Simulation summary

[rev-vdW-DF2] Cl atom transfer from adsorbed AlHCl to the Al-terminated NiAl(100) surface, leaving AlH* (remark: this method puts whole depositions too far uphill): reaction energy (each species adsorbed separately) = -0.33 eV
[RPBE//rev-vdW-DF2] the reaction SiClN(C(CH3)(NCH(CH3)2))(CH(CH3)2)* → iPr-amd* + SiCl* on Ni/Si-terminated NiSi(010) (axes b < a < c), iPr-amd: N,N'-diisopropylacetamidinate (remark: not checked against measurements; may include a sideways shift of the top layer, which this method favours): reaction energy (each species adsorbed separately) = -1.08 eV
[rev-vdW-DF2] the reaction Hf(NH)Br4* → Hf(HBr)NBr3* on Hf/N-terminated HfN(100) (remark: this method puts whole depositions too far uphill): reaction energy (each species adsorbed separately) = 2.23 eV
[rev-vdW-DF2] surface step AlH(CH3)2(ads) → AlH(CH3)(ads) + CH3(ads) on Al/Rh-terminated RhAl(110) with a preadsorbed CH3 coverage of 7.9 nm⁻², surface cell area 1.01 nm² (remark: this method puts whole depositions too far uphill; the surface itself rearranges; the layer rearranges into a higher form than its reference, and a lower one may exist): reaction energy (each species adsorbed separately) = 0.24 eV
[optB88-vdW//rev-vdW-DF2] the reaction (Cp)* → cyclo[CCHCHCHCH]* + H* on Co/Si-terminated CoSi(100) precovered with 15.4 Si per nm², 1.17 nm² cell (remark: not checked against measurements; the surface itself rearranges; the layer rearranges into a higher form than its reference, and a lower one may exist): reaction energy (each species adsorbed separately) = 0.22 eV
[r2SCAN+rVV10//rev-vdW-DF2] the reaction Hf(CH3)2Cp2* → Hf(CH2)(CH3)Cp2* + H* on Si-terminated HfSi(210) (axes b < c < a) (remark: this method puts whole depositions too far uphill): reaction energy (each species adsorbed separately) = -0.40 eV
[RPBE//rev-vdW-DF2] the reaction SiClF2* → SiF2* + Cl* on Mo/Si-terminated tetragonal MoSi2(110) (remark: not checked against measurements): reaction energy (each species adsorbed separately) = -0.04 eV
[r2SCAN+rVV10//rev-vdW-DF2] the reaction CHNC* → CH* + CN* on Co/Si-terminated CoSi2(110) (remark: not checked against measurements): reaction energy (each species adsorbed separately) = -0.35 eV